First-principles data

formula & space group & system & experiment & method & remark & result \\
\hline
CaLaSi$_2$ & Amm2 & - & - & TM & - & formation energy -0.7 eV/atom \\
YSc$_4$InN$_6$ & P3m1 & - & - & DD-r2SCANH & - & calculated band gap 1.4 eV \\
B2 RuSi & - & +2.25% shear, axes [110] and [001] & - & HSE06 & without LO-TO splitting & highest zone-center phonon 258 cm-1 \\
TiPdCuIn & F-43m & - & - & PET-OMat-S (machine-learned potential) & - & bulk modulus 127 GPa \\
AlAg$_2$ & I4/mmm & - & - & HISS & - & lowest optical phonon at the zone centre (negative if imaginary) 123.7 cm⁻¹ \\
TiIrAl$_5$ & P4/mmm & - & - & PBEsol & without LO-TO splitting & highest zone-center phonon 368 cm-1 \\
BaSr$_2$Ca$_3$ & P4/mmm & - & - & PET-MAD-S 1.6 (machine-learned potential) & - & volume 50 Å³/atom \\
KRbMg$_3$GeP$_4$ & P2 & uniaxial [001] strain of +1.2% & - & PBEsol & without LO-TO splitting & highest zone-center phonon 374 cm-1 \\
Nb$_2$WMo & P4/mmm & - & - & LDA & - & density of states within about 0.4 eV of the Fermi level 0.687 states/eV per atom \\
La3AlO & P4/mmm & - & - & vdW-DF-cx & - & volume 24 Å³/atom \\
NaCdP & P4/nmm & - & - & LDA & - & formation energy -0.3 eV/atom \\
CaAlF6 & Fm-3m & +1.5% uniaxial strain along [111], other dimensions held & - & PBEsol & - & density of states within about 0.2 eV of the Fermi level 1.401 states/eV per atom; energy relative to the unstrained cell 0.865 meV/atom; uniaxial stress, positive in tension 1.014 GPa \\
TiNbAl$_6$ & P4/mmm & - & - & HSE06 & - & lowest optical phonon at the zone centre (negative if imaginary) 161.7 cm⁻¹ \\
In$_4$P$_3$Sb & Amm2 & biaxially strained by +1.5% in the (100) plane, cell otherwise fixed & - & r2SCAN & - & lowest optical phonon at the zone centre (negative if imaginary) 40.55 cm⁻¹ \\
AuCuBr6 & R-3 & - & - & r2SCAN & - & density 5.697 g/cm³; mean distance to the nearest neighbour 2.541 Å; lattice constant a 6.579 Å; lattice constant c 17.26 Å; mean distance from the Br site to its 2 nearest neighbours 2.556 Å \\
CsIF$_6$ & R$\bar{3}$ & - & - & PBEsol+D3(BJ) & - & calculated smallest direct gap 4.084 eV \\
MgGa$_2$SiN$_4$ & I$\bar{4}$2m & P = 6 GPa & - & r2SCAN & - & lattice constant a 4.499 Å; lattice constant c 8.406 Å; density 4.839 g/cm³; mean distance to the nearest neighbour 1.825 Å; shortest distance from Si to its first shell of neighbours 1.738 Å; longest distance from Si to its first shell of neighbours 1.738 Å \\
Cs$_3$H$_2$F & Immm & +0.75% (001) biaxial strain & - & HSE06 & - & calculated smallest direct gap 3.792 eV \\
CaGaN & P4/mmm & - & - & r2SCAN-L & - & formation energy -0.6 eV/atom \\
CoTe5 & P2/m & at 2 GPa & - & BEEF-vdW & - & lowest optical phonon at the zone centre (negative if imaginary) -40.91 cm⁻¹ \\
wurtzite BeSe & P6$_3$mc & +3% (11$\bar{2}$0) biaxial strain & - & PBEsol & - & volume 18 Å³/atom \\
SrSn$_4$ & I4/mmm & - & - & r2SCAN & - & density 5.920 g/cm³; mean distance to the nearest neighbour 3.062 Å; lattice constant a 5.621 Å; lattice constant c 9.988 Å; mean distance from the Sn site to its first shell of neighbours 2.989 Å \\
ZnS & Pmmn & - & ZnS (sphalerite, F-43m): band gap = 3.8 eV (p-type) & HISS & - & calculated smallest direct gap 3.837 eV \\
InGaSSe & Cm & - & - & rev-vdW-DF2 & - & volume 24 Å³/atom \\
Cr2Ni3AuPd2 & Fmmm & - & - & SevenNet-0 (machine-learned potential) & - & elastic Debye temperature 340.2 K \\
K$_4$H$_2$ClBr & P2/m & -3% (001) biaxial strain & - & WC & - & calculated smallest direct gap 3.583 eV \\
Y$_3$ScS$_6$ & Cm & - & - & r2SCAN+D3(BJ) & doubtful & electron effective mass 0.61 m_e \\
YBaCuFeO5 & P4mm & - & - & PBEsol & not the ground state & density of states within about 0.2 eV of the Fermi level 0.237 states/eV per atom; spin polarisation near the Fermi level -9.53 %; largest spin moment on one atom 3.226 μB \\
MgPt6Cu & Fm-3m & - & - & SG4 & - & lowest optical phonon at the zone centre (negative if imaginary) 78.18 cm⁻¹ \\
Rb2AgNbO4 & I-4 & - & - & r2SCAN & - & volume 19 Å³/atom \\
L12 TaIr3 & Pm-3m & at 8 GPa & - & LDA & without LO-TO splitting & highest zone-center phonon 191 cm-1 \\
gamma-Si$_3$N$_4$ & Fd$\bar{3}$m & +3% (111) biaxial strain & - & AM05 & - & energy relative to the unstrained cell 35.02 meV/atom; mean in-plane stress, positive in tension 21.57 GPa \\